First-principles data

rev-vdW-DF2 predicts that CHCHCH adsorbed on Al/Ir-terminated IrAl(110) (remark: this method missed its lab check) has a formation energy relative to CH<sub>4</sub>(g) and H<sub>2</sub>(g) of 3.00 eV.

DFT (r2SCAN) gives the V_O-2H complex in a-InGaZnO with In:Ga:Zn = 3:2:1 (site-averaged, E<sub>F</sub> at the CBM, relative to ½O<sub>2</sub> and ½H<sub>2</sub>) (remark: a learned potential made the glass; not checked against measurements) an E<sub>form</sub>, charge state +2 of 2.28 eV and an E<sub>form</sub>, charge state 0 of 4.03 eV.

RPBE//rev-vdW-DF2 gives CHCC(ads) on Cu(111) (remark: the same calculation in rev-vdW-DF2 missed its lab check) a formation energy relative to CH<sub>4</sub>(g) and H<sub>2</sub>(g) of 6.96 eV.

rev-vdW-DF2 predicts that further O atom added to Ir(111) with an existing O coverage of 9.7 atoms nm⁻² (simulation cell of 1.03 nm² in the surface plane) (remark: this method missed its lab check on clean surfaces; the search may have missed a lower arrangement of the layer) has a formation energy relative to H<sub>2</sub>O(g) and H<sub>2</sub>(g) of 1.60 eV and an adsorption energy difference from the bare surface (positive if weaker) of 1.16 eV.

RPBE//rev-vdW-DF2 predicts that TiI on the Si-terminated C49-TiSi<sub>2</sub>(021) surface (a < c < b) (remark: the same calculation in rev-vdW-DF2 missed its lab check) has an E<sub>form</sub> (ref. Ti(s), HI(g), H<sub>2</sub>(g)) of -2.37 eV.

r2SCAN+rVV10//rev-vdW-DF2 gives adsorbed CH<sub>2</sub> on the aluminum-terminated (100) surface of RuAl already bearing 5.6 CH<sub>3</sub> per square nanometer (simulation cell of 1.07 nm² in the surface plane) (remark: the same calculation in rev-vdW-DF2 missed its lab check on clean surfaces) a formation energy relative to CH<sub>4</sub>(g) and H<sub>2</sub>(g) of 1.65 eV and an adsorption energy difference from the bare surface (positive if weaker) of 0.31 eV.

DFT-PBEsol gives a V<sub>W</sub> center in tungsten (Im-3m, cubic) (in a larger periodic cell containing 250 sites) (remark: the same calculation in r2SCAN missed its lab check on diffusion in compounds, but not in pure metals) an energy of formation of 3.38 eV.

HSE06 (relaxed in HSE06) gives a single F-for-O substitution in amorphous-phase Ga<sub>2</sub>O<sub>3</sub> (O site, d(Ga–O) = 1.86, 1.89, 1.96 Å in the defect-free cell, E<sub>F</sub> = E<sub>CBM</sub>, chemical potentials from ½F<sub>2</sub> and ½O<sub>2</sub>) (remark: a learned potential made the glass; not checked against measurements; one site in one model; includes a lasting rearrangement of the glass) an E<sub>form</sub>, charge state -1 of 0.50 eV.

RPBE//rev-vdW-DF2 predicts that CCHNC adsorbed on Ni(111) (remark: the same calculation in rev-vdW-DF2 missed its lab check) has a formation energy relative to CH<sub>4</sub>(g), NH<sub>3</sub>(g) and H<sub>2</sub>(g) of 5.96 eV.

hybrid DFT (HSE06) gives Cl on O's site in amorphous In-Ga-Zn oxide (In:Ga:Zn = 1:1:4) (at an O site originally bonded to Zn at 1.97 Å, Zn at 1.97 Å, In at 2.08 Å, In at 2.48 Å, Fermi level at the conduction band minimum, against ½Cl2 and ½O2) (remark: a learned potential made the glass; not checked against measurements; one site in one model; includes a lasting rearrangement of the glass) an E<sub>form</sub>, charge state +1 of 1.10 eV and an E<sub>form</sub>, charge state -1 of 3.16 eV.

r2SCAN+rVV10//rev-vdW-DF2 gives ZnCl(ads) on Mo(110) (remark: the same calculation in rev-vdW-DF2 missed its lab check; some starts fell apart, so it may be short-lived) an E<sub>form</sub> (ref. Zn(s), HCl(g), H<sub>2</sub>(g)) of -1.88 eV.

rev-vdW-DF2 gives Ni(cyclo[C(CHCH3)CHCHCHCH])(EtCp) adsorbed on Ni/Si-terminated NiSi(111) (remark: this method missed its lab check; some starts fell apart, so it may be short-lived) an E<sub>form</sub> (ref. Ni(s), CH<sub>4</sub>(g), H<sub>2</sub>(g)) of 11.95 eV.

r2SCAN+rVV10//rev-vdW-DF2 gives cyclo[CCHCH<sub>2</sub>CHCHCHCHCH]/θ-CuAl<sub>2</sub>(001) (Al-terminated) (remark: the same calculation in rev-vdW-DF2 missed its lab check) a formation energy relative to CH<sub>4</sub>(g) and H<sub>2</sub>(g) of 9.86 eV.

rev-vdW-DF2 predicts that Ta((CH3)3CNH)(NH3) adsorbed on N-terminated ε-TaN(10-11) (remark: this method missed its lab check) has a reaction energy to form it from solid tantalum and gaseous CH<sub>4</sub>, NH<sub>3</sub> and H<sub>2</sub> of 0.40 eV.

DFT (r2SCAN) predicts that interstitial O in amorphous In-Ga oxide (In:Ga = 1:1) (at a site where it rests at charge 0 as a peroxide ion, with O bonded to In at 2.17 Å, In at 2.19 Å, and O bonded to Ga at 1.96 Å, Ga at 2.20 Å, In at 2.29 Å, Fermi level at the conduction band minimum, against ½O2) (remark: a learned potential made the glass; not checked against measurements, and a related check on crystals missed; one site in one model) has an E<sub>form</sub>, charge state 0 of 0.91 eV and an E<sub>form</sub>, charge state -2 of -0.83 eV.

optB88-vdW//rev-vdW-DF2 gives AlH(N(CH3)3) adsorbed on Al-terminated γ-TiAl(110) (remark: the same calculation in rev-vdW-DF2 missed its lab check) a reaction energy to form it from solid aluminum and gaseous CH<sub>4</sub>, NH<sub>3</sub> and H<sub>2</sub> of 1.22 eV.

HSE06 (relaxed in HSE06) gives N_O in amorphous Ga-Zn oxide (Ga:Zn = 5:1) (O site, d(Ga–O) = 1.85, 1.85, 1.89 Å in the defect-free cell, E<sub>F</sub> = E<sub>CBM</sub>, chemical potentials from ½N<sub>2</sub> and ½O<sub>2</sub>) (remark: a learned potential made the glass; not checked against measurements, and a related check on crystals missed; one site in one model) an E<sub>form</sub>, charge state +1 of 5.42 eV, an E<sub>form</sub>, charge state 0 of 4.75 eV and an E<sub>form</sub>, charge state -1 of 2.91 eV.

rev-vdW-DF2 predicts that CH<sub>3</sub>CNHCH<sub>3</sub> adsorbed on Ni-terminated δ-Ni<sub>2</sub>Si(100) (axes b < a < c) (remark: this method missed its lab check) has a formation energy relative to CH<sub>4</sub>(g), NH<sub>3</sub>(g) and H<sub>2</sub>(g) of 2.20 eV.

RPBE//rev-vdW-DF2 predicts that CCHCH(C)O adsorbed on Ru(0001) (remark: the same calculation in rev-vdW-DF2 missed its lab check) has a formation energy relative to CH<sub>4</sub>(g), H<sub>2</sub>O(g) and H<sub>2</sub>(g) of 6.35 eV.

optB88-vdW//rev-vdW-DF2 gives Al(acac)I adsorbed on Al/Sc-terminated Al3Sc(111) (acac: acetylacetonate) (remark: the same calculation in rev-vdW-DF2 missed its lab check; some starts fell apart, so it may be short-lived) a formation energy with Al(s), CH<sub>4</sub>(g), H<sub>2</sub>O(g), HI(g) and H<sub>2</sub>(g) as reference species of 0.52 eV.

r2SCAN+rVV10//rev-vdW-DF2 predicts that MoCp adsorbed on Si-terminated hexagonal MoSi2(10-11) (remark: the same calculation in rev-vdW-DF2 missed its lab check) has an E<sub>form</sub> (ref. Mo(s), CH<sub>4</sub>(g), H<sub>2</sub>(g)) of 4.77 eV.

hybrid DFT (HSE06) predicts that one added water molecule (whole or as two hydroxyls) in amorphous In-Zn oxide (In:Zn = 1:1) (at a site beside a void where it rests at charge 0 as two hydroxyls, with O bonded to Zn at 1.91 Å, Zn at 2.03 Å, In at 2.34 Å, and O bonded to Zn at 1.97 Å, In at 2.23 Å, Zn at 2.29 Å, Fermi level at the conduction band minimum, against water vapour) (remark: a learned potential made the glass; not checked against measurements, and a related check on crystals missed; without dispersion; one site in one model) has an E<sub>form</sub>, charge state 0 of -0.96 eV.

HSE06 (relaxed in HSE06) gives O interstitial in an amorphous Ga-Zn mixed oxide (Ga:Zn = 1:5 by moles of metal) (at a site where it rests at charge 0 as a peroxide ion, with O bonded to Zn at 2.01 Å, Zn at 2.05 Å, Zn at 2.08 Å, and O bonded to Zn at 2.00 Å, Zn at 2.14 Å, Fermi level at the conduction band minimum, against ½O2) (remark: a learned potential made the glass; not checked against measurements, and a related check on crystals missed; one site in one model) an E<sub>form</sub>, charge state 0 of 0.68 eV.

DFT (r2SCAN) predicts that a single N-for-O substitution in amorphous-phase InGaZnO<sub>4</sub> (at an O site originally bonded to Ga at 1.92 Å, Zn at 2.00 Å, Ga at 2.11 Å, In at 2.25 Å, Fermi level at the conduction band minimum, against ½N2 and ½O2) (remark: a learned potential made the glass; not checked against measurements, and a related check on crystals missed; one site in one model) has an E<sub>form</sub>, charge state +1 of 5.66 eV and an E<sub>form</sub>, charge state -1 of 4.02 eV.